Computed values

According to HSE, Na2Li2Sr2CaSi2N6 (Cm) has a computed band gap of 3.08 eV.
At the evGW0 level, Sn$_{3}$GeO$_{6}$ (No. 146) shows a computed band gap of 4.48 eV.